Calculated properties

compound	space group	theory	resistivity times mean free path along worst axis [×10⁻¹⁶ Ω m²]
Al9CaSr2	R-3m	DFT (r2SCAN)	20.9